Simulation summary

## PbTiO3 crystallized in a perovskite lattice, (111) thin film under +2% biaxial strain, SG Cm, pseudocubic a ≤ b ≤ c
LDA results
remark: the same calculation in PBEsol on the r2SCAN+rVV10 structure missed its lab check
ion-clamped dielectric constant in the a direction: 7.55
b-axis optical permittivity: 7.55
optical permittivity ε∞ along c: 7.31

## O-site N with added H close to the a-HfO2/a-In2O3 interface, distance from interface 1 into the amorphous In2O3: 0.6 Å
HISS results
remark: one site in one model; one charge is only metastable; the glass itself may hold the carrier; the passivant doesn't stay bonded at the defect; includes a wider rearrangement of the stack; an unsure charge correction; its depth differs with its charge; the same calculation in HSE06 missed its lab check
(+6/+5) charge transition level above the VBM of amorphous In2O3: 3.02 eV

## the reaction Si2H6* + I* → SiH3SiH2* + HI* on Si-terminated Mo3Si(110) precovered with 5.9 I per nm², 1.35 nm² cell
RPBE//rev-vdW-DF2 results
remark: not checked against measurements; it may split as it lands
energy change of the surface reaction, each species adsorbed on its own: 0.26 eV

## H-saturated Si(100)-2×1 (two H per dimer, one on each Si), band of the C-H stretch of CH2 bonded to two C (mixed with the antisymmetric C-H stretch of CH2 bonded to C and Si; one mode per cell) at the reacting site after the step Si-H* + Si(nPr)Cl3 → Si-Si(nPr)Cl2* + HCl, 1.2 nm² per periodic cell
r2SCAN+rVV10 results
remark: not checked against measurements; the product may have lower forms
out-of-plane IR intensity per cell: 0.2 km/mol

## ordered Mg0.5Zn0.5Se (space group P-4m2, tetragonal), chromium interstitial, ordered alloy, elemental reference states for all atomic chemical potentials
rev-vdW-DF2 with HSE06 band edges results
remark: a lower state may be missing; not checked against measurements
defect formation energy at mid-gap: 2.02 eV
lowest-formation-energy charge state at midgap: 1 e

## monoclinic hafnium dioxide (space group P21/c, monoclinic), complex of a titanium substitutional on hafnium and a tin substitutional on hafnium, charge +1, spin 1/2, about C1 symmetry, nucleus: O with 1 Sn at 2.03 Å and 2 Hf at 2.07 to 2.18 Å, 2.8 Å from the atom with the most spin
DD-PBE0 on HSE06 geometries results
¹⁷O A_iso: -3.44 MHz
¹⁷O dipolar hyperfine coupling T (A∥ = a_iso + 2T): -5.00 MHz
¹⁷O CQ: -4.18 MHz
Voronoi spin population of the atom: 0.026 electrons

## reaction Rh(hfac)(CO)2* + O* → Rh(CF3C(O)CC(CF3)O)(CO)2* + OH* on Rh(211) precovered with 5.6 O per nm², 1.78 nm² cell, hfac: hexafluoroacetylacetonate
rev-vdW-DF2 results
remark: this method missed its lab check on clean surfaces' barriers; it binds differently on the clean surface; the clean surface's cell may differ in width
transition-state energy relative to that on the clean surface, both referenced to the gas phase: 2.52 eV

## OH-terminated α-cristobalite SiO2(101) with 4.9 single Si-OH groups per nm², band of the O-H stretch of weakly hydrogen-bonded OH bonded to Si (the higher in wavenumber of 2 such; 2 modes per cell) at the reacting site before the step O-H* + SiMe2(NMe2)2 → O-SiMe2(NMe2)* + HNMe2, 1.6 nm² per periodic cell
r2SCAN+rVV10 results
remark: such values missed their lab check in r2SCAN+rVV10
intensity-weighted centroid of the harmonic frequencies: 3773 1/cm
harmonic band position after H → D exchange: 2748 1/cm

## formation of solid tungsten from WF6(g) and 3/4 Si2H6(g) with release of 3/2 SiF4(g) and 9/4 H2(g)
rev-vdW-DF2 results
remark: this method missed its lab check, putting depositions too far uphill
reaction energy without zero-point or thermal corrections: -5.05 eV
reaction free energy ΔG(T = 200 °C, pi = 1 bar for each gas): -6.09 eV
reaction free energy ΔG(T = 300 °C, pi = 1 bar for each gas): -6.29 eV
reaction free energy ΔG(T = 400 °C, pi = 1 bar for each gas): -6.50 eV

## InGaZnO4 with an amorphous structure, O atom (bonded to 2 In and 1 Ga; 2.96 Å from the defect) at an O vacancy with one H 4.2 Å away (charge -1; as H on metal; the missing O was bonded to 2 In, 1 Ga and 1 Zn; the metals nearest to the vacant site are In at 1.6 Å, In at 2.0 Å, Zn at 2.2 Å, Ga at 3.3 Å and Ga at 3.4 Å)
HSE06 on r2SCAN geometries results
remark: such values missed their lab check; a learned potential made the glass; metals trap two of the electrons, and in HSE06 such forms are almost never as stable as charge +1
¹⁷O quadrupolar coupling constant C_Q: 6.30 MHz

## single Cl atom inserted into amorphous Ta50Si20N30, in one cell, at the highest saddle of the easiest endless path, with nearby atoms Si 2.26, Ta 2.39, Ta 2.45, Si 2.46, Ta 2.47, Ta 2.65 Å away, without zero-point energy
PBEsol on rescaled r2SCAN geometries results
remark: not checked against measurements; a lower path may have been missed; for H in metallic glasses such barriers are mostly above the measured ones; a learned potential made the glass
per-atom activation energy of the permeation coefficient with Cl2 gas as the reference state: 4.53 eV

## dissociation of adsorbed SiH2Cl2 into SiH2Cl* and Cl* on Si-terminated CoSi2(111) bearing 3.6 CO per nm², slab cell with a surface area of 1.12 nm²
harmonic transition-state theory on r2SCAN+rVV10//rev-vdW-DF2 results
remark: the same calculation in rev-vdW-DF2 missed its lab check on clean surfaces' barriers
log10 of the forward rate coefficient in s⁻¹ at 200 °C: 2.3
log10 of the forward rate coefficient in s⁻¹ at 300 °C: 4.0
log10 of the forward rate coefficient in s⁻¹ at 400 °C: 5.2
base-10 logarithm of the per-site reverse rate constant in s⁻¹ at 300 °C and unit coverages: 0.9
log10 of the reactive sticking coefficient at 300 °C, neglecting site blocking by the layer: -8.1